First-principles data

Q: What does r²SCAN give for an Al-on-Cu antisite in CuAl (C2/m) (Wyckoff multiplicity 4, site symmetry m, lowest such form found, β = 125°)?
A: The defect relaxation volume (100-site supercell) is 5.6 Å³ and the Bader charge of the Al antisite atom is 0.82 e.

Task: estimate the r²SCAN+rVV10 result for zinc blende GaN with Zn on 25% of the cation sites and Nb on 12.5% of the cation sites (stress-free, one quasi-random Ga30Zn12Nb6N48 cell).
Answer: V per cation 23.67 Å³

Q: What does r²SCAN+rVV10 give for the reaction C5H13O2Si* + H* → C3H8 + C2H6O2Si* at a full inhibitor layer of trimethoxy(propyl)silane (bound by Si(nPr)(OMe)3 + H* → SiC5H13O2* + CH4O; 1.8 per nm²) on TiN(111) capped by 1 ML O in the next-layer N positions, with one in three O bearing H (simulation cell cross-section 1.62 nm²) (remark: this method missed its lab check on layers' densities and losses; the gaseous product is hardly bound there)?
A: The ΔE_rxn to the adsorbed products is 1.77 eV.

Task: estimate the RPBE ΔSCF on r²SCAN+rVV10 geometries result for a surface Al atom (bonded to 6 Ni and 4 Al, and to Br of the adsorbate; 0.1 Å above the adsorbate-free surface's top heavy atom; one of 4 alike) beside intact adsorbed TiBr4 on bare NiAl(110) surface (adsorbate coverage of 1.08 per nm²) (remark: its lab check passed, but had no case like this; its calibration, in a metal, may not carry over).
Answer: Al 2p3/2 binding energy (referenced to the Fermi level, calibrated to one measured line) 72.81 eV

Q: What does ωB97M-V//ωB97X-D3(BJ) give for the gas-phase dissociation GeMe2(OMe)⁻ → GeMe2 + OCH3⁻ (remark: not checked against measurements; a structure keeps a stray imaginary mode)?
A: The reaction energy for dissociation at 0 K is 2.66 eV.

Q: What does rev-vdW-DF2 give for the band of the antisymmetric Si-H stretch of SiH3 bonded to Ge (4 modes per cell) at the reacting site after the step Si2H6(g) → SiH3* + SiH3* (at the two atoms of one dimer (bare Ge and bare Ge)) on otherwise H-passivated Si(001)-(2×1) surface (supercell cross-section 2.4 nm²) (remark: the product may have lower forms)?
A: The intensity-weighted harmonic frequency ΣI_iω_i/ΣI_i is 2148 cm^-1.

Q: What does optB88-vdW//rev-vdW-DF2 give for Al(C₂H₅)₂(CH₃) adsorbed on the Al-terminated Al₃Ta(110) surface (remark: the same calculation in rev-vdW-DF2 missed its lab check)?
A: The binding energy to the surface (negative if bound) is -1.31 eV and the formation energy relative to Al(s), CH₄(g) and H₂(g) is 2.10 eV.

Q: What does PBEsol give for Au3Cd (Pm-3m) (remark: not checked against measurements)?
A: The squared free-carrier (Drude) plasma energy is 69.2 eV².